ordered SrIn0.5Ga0.5 (#123) | r2SCAN | elastic modulus c11 49.9 GPa | elastic modulus c12 15.0 GPa | elastic modulus c13 16.9 GPa | elastic modulus c33 51.5 GPa | elastic modulus c44 30.2 GPa | elastic modulus c66 30.2 GPa
BaCaInN (Cmcm) | r2SCAN+rVV10 | elastic modulus c11 67.8 GPa | elastic modulus c12 19.5 GPa | elastic modulus c13 22.0 GPa | elastic modulus c22 47.6 GPa | elastic modulus c23 36.0 GPa | elastic modulus c33 89.4 GPa
ordered LaNi2Sb0.5As1.5 (#115) | r2SCAN | elastic modulus c11 173 GPa | elastic modulus c12 86.2 GPa | elastic modulus c13 90.2 GPa | elastic modulus c33 184 GPa | elastic modulus c44 59.0 GPa | elastic modulus c66 47.6 GPa
C12H10I3N2Sb (#2) | r2SCAN+rVV10 | elastic modulus c45 -1.2 GPa | elastic modulus c46 0.3 GPa | elastic modulus c56 0.1 GPa
AuInTi2 (#123) | r2SCAN | elastic modulus c11 165 GPa | elastic modulus c12 117 GPa | elastic modulus c13 101 GPa | elastic modulus c33 175 GPa | elastic modulus c44 82.3 GPa | elastic modulus c66 88.7 GPa
S2Te2Y3 (#12) | r2SCAN+rVV10 | elastic modulus c44 18.2 GPa | elastic modulus c55 43.4 GPa | elastic modulus c66 33.4 GPa | elastic modulus c15 -11.9 GPa | elastic modulus c25 -9.8 GPa | elastic modulus c35 25.0 GPa
O3ZnZr (#167) | r2SCAN | elastic modulus c11 351 GPa | elastic modulus c12 184 GPa | elastic modulus c13 131 GPa | elastic modulus c33 227 GPa | elastic modulus c44 84.4 GPa | elastic modulus c14 -9.9 GPa
MnTiV2O6 (P1) | r2SCAN+U | elastic modulus c24 -3.9 GPa | elastic modulus c25 -2.5 GPa | elastic modulus c26 -1.1 GPa | elastic modulus c34 -7.2 GPa | elastic modulus c35 1.8 GPa | elastic modulus c36 -0.6 GPa
Cu3N2O14Pb2Se2 (#36) | r2SCAN+rVV10 | elastic modulus c11 76.3 GPa | elastic modulus c12 50.4 GPa | elastic modulus c13 26.6 GPa | elastic modulus c22 99.5 GPa | elastic modulus c23 31.1 GPa | elastic modulus c33 57.0 GPa
MnNi2O24P6V3 (#1) | r2SCAN+U | elastic modulus c44 65.9 GPa | elastic modulus c55 53.5 GPa | elastic modulus c66 53.0 GPa | elastic modulus c14 1.7 GPa | elastic modulus c15 -15.9 GPa | elastic modulus c16 8.0 GPa
C12H24Br2CaN6O7 (#5) | r2SCAN+rVV10 | elastic modulus c46 -2.2 GPa
MgCu2-type CeNi2 | r2SCAN | elastic modulus c11 183 GPa | elastic modulus c12 110 GPa | elastic modulus c44 50.1 GPa
GeKLi3O4 (#2) | r2SCAN | elastic modulus c44 39.5 GPa | elastic modulus c55 43.3 GPa | elastic modulus c66 47.4 GPa | elastic modulus c14 2.3 GPa | elastic modulus c15 8.9 GPa | elastic modulus c16 6.8 GPa
O7P2Sb (#14) | r2SCAN | elastic modulus c11 121 GPa | elastic modulus c12 26.2 GPa | elastic modulus c13 18.6 GPa | elastic modulus c22 82.2 GPa | elastic modulus c23 10.1 GPa | elastic modulus c33 137 GPa
Mn5Fe (C2/m) | r2SCAN | elastic modulus c46 0.1 GPa
AgF6Se (#225) | r2SCAN | elastic modulus c11 108 GPa | elastic modulus c12 22.0 GPa | elastic modulus c44 4.1 GPa
Ba2CuO2Se (#123) | r2SCAN | elastic modulus c11 137 GPa | elastic modulus c12 63.3 GPa | elastic modulus c13 33.6 GPa | elastic modulus c33 102 GPa | elastic modulus c44 33.0 GPa | elastic modulus c66 57.4 GPa
C3W2Zr2 (#12) | r2SCAN | elastic modulus c46 -18.5 GPa
AgBi2S6Sb (#146) | r2SCAN+rVV10 | elastic modulus c15 4.5 GPa
AuCuS4 (#13) | r2SCAN | elastic modulus c11 121 GPa | elastic modulus c12 41.0 GPa | elastic modulus c13 40.1 GPa | elastic modulus c22 47.0 GPa | elastic modulus c23 40.3 GPa | elastic modulus c33 140 GPa
Ni16Sc6Si7 (#225) | r2SCAN | elastic modulus c11 306 GPa | elastic modulus c12 110 GPa | elastic modulus c44 88.0 GPa
AsCrMn2N (#121) | r2SCAN | elastic modulus c11 135 GPa | elastic modulus c12 36.6 GPa | elastic modulus c13 71.8 GPa | elastic modulus c33 185 GPa | elastic modulus c44 45.2 GPa | elastic modulus c66 70.5 GPa
Mn7F18 (P-1) | r2SCAN+U | elastic modulus c24 -9.7 GPa | elastic modulus c25 -1.9 GPa | elastic modulus c26 -9.2 GPa | elastic modulus c34 -6.5 GPa | elastic modulus c35 -5.0 GPa | elastic modulus c36 0.9 GPa
CrMn6N2Sn (#123) | r2SCAN | elastic modulus c11 205 GPa | elastic modulus c12 42.6 GPa | elastic modulus c13 61.7 GPa | elastic modulus c33 206 GPa | elastic modulus c44 60.5 GPa | elastic modulus c66 58.8 GPa
Ni2ZnZr2 (#71) | r2SCAN | elastic modulus c44 40.6 GPa | elastic modulus c55 45.6 GPa | elastic modulus c66 79.6 GPa
Cr2MgO16P4Sb2 (#2) | r2SCAN+U | elastic modulus c24 -4.6 GPa | elastic modulus c25 -12.9 GPa | elastic modulus c26 2.0 GPa | elastic modulus c34 -9.9 GPa | elastic modulus c35 -2.9 GPa | elastic modulus c36 14.3 GPa
Co3CrO16P4 (#6) | r2SCAN+U | elastic modulus c46 2.2 GPa
C2TmW (#62) | r2SCAN | elastic modulus c44 129 GPa | elastic modulus c55 147 GPa | elastic modulus c66 132 GPa
Ag4Ba5Mg (#123) | r2SCAN | elastic modulus c11 38.4 GPa | elastic modulus c12 15.4 GPa | elastic modulus c13 16.5 GPa | elastic modulus c33 36.1 GPa | elastic modulus c44 12.3 GPa | elastic modulus c66 13.1 GPa
Al5Pt2Sr (#71) | r2SCAN | elastic modulus c44 46.6 GPa | elastic modulus c55 52.9 GPa | elastic modulus c66 68.3 GPa
AlPd2Y (#194) | r2SCAN | elastic modulus c11 175 GPa | elastic modulus c12 101 GPa | elastic modulus c13 78.9 GPa | elastic modulus c33 154 GPa | elastic modulus c44 37.6 GPa
CoNi2 (#6) | r2SCAN | elastic modulus c11 354 GPa | elastic modulus c12 167 GPa | elastic modulus c13 132 GPa | elastic modulus c22 367 GPa | elastic modulus c23 141 GPa | elastic modulus c33 389 GPa